1. tetragonal AgCuSi2Y (I-4m2): DFT-PBEsol elastic constant C33 214.7 GPa, elastic constant C44 83.40 GPa, Drude plasma energy (mean over directions) 4.479 eV, Drude plasma energy (in the basal plane) 4.642 eV, Drude plasma energy (along c) 4.133 eV, resistivity times mean free path, ρλ (mean over directions) 19.98 10⁻¹⁶ Ω m²